Be$_2$Mn(10-10) (space group P6$_3$/mmc, No. 194), 10.7 Å thick by GGA-PBEsol (remark: doubtful) => surface energy 3.6 J/m²
B2 ScAg(1 1 0) (space group Pm-3m, No. 221), 9.6 Å thick by PET-OMat-S (machine-learned potential) => surface energy 1.0 J/m²
GaAl2NP2 (space group I-4m2), (100) surface, 3.7 Å film by GGA-PBE => surface energy 0.6 J/m²
TaNbN (space group P4/nmm), (100) surface, 7.8 Å film by GGA-PBEsol => surface energy 2.7 J/m²
D022 TiAl$_3$(1 0 0) (space group I4/mmm, No. 139), 3.8 Å thick by GGA-PBEsol => surface energy 1.9 J/m²
RuCoNiGe$_6$(1 1 0) (space group Imm2, No. 44), 9.8 Å thick by r2SCAN+rVV10 (remark: doubtful: it includes the strain energy of another functional's geometry) => surface energy 1.2 J/m²
ZnSnSb2 (space group I-42d), (110) surface, 6.7 Å film by r2SCAN+rVV10 (remark: doubtful: it includes the strain energy of another functional's geometry) => surface energy 0.7 J/m²
Ni(0 0 1), 5.3 Å thick by PET-OMat-S (machine-learned potential) => surface energy 2.5 J/m² [observed: Ni (Fm-3m): mean surface energy = 1.73 J/m²]
FeB-type TiSi (space group Pnma), (100) surface, 6.5 Å film by vdW-DF-C09 (remark: doubtful: it includes the strain energy of another functional's geometry) => surface energy 2.8 J/m²
L10 NiCu(1 1 0) (space group P4/mmm, No. 123), 10.5 Å thick by SevenNet-0 (machine-learned potential) => surface energy 1.7 J/m²
zinc-blende HfC(1 1 0) (space group F-43m, No. 216), 3.6 Å thick by GGA-PBE => surface energy 1.9 J/m² [observed: HfC (phase not stated): mean surface energy = 2.13 J/m² (1723 K, multiphase equilibrium)]
CoCuSi$_2$(1 0 0) (space group Pmn2$_1$, No. 31), 12.0 Å thick by GGA-PBE => surface energy 1.7 J/m²
ordered W$_{0.5}$Mo$_{0.5}$N(11-20) (space group P3m1, No. 156), 8.7 Å thick by GGA-PBE (remark: doubtful: it includes the strain energy of another functional's geometry) => surface energy 1.3 J/m²
SbSe3 (space group P4/mmm), (100) surface, 8.7 Å film by PET-OMAD-S (machine-learned potential) => surface energy 0.1 J/m²
ordered ZnS$_{0.5}$Se$_{0.5}$(11-20) (space group R3m, No. 160), 5.8 Å thick by GGA-PBEsol => surface energy 0.5 J/m²
In$_2$GaAs$_3$(1 0 0) (space group Imm2, No. 44), 4.2 Å thick by AM05 (remark: doubtful: it includes the strain energy of another functional's geometry) => surface energy 0.4 J/m²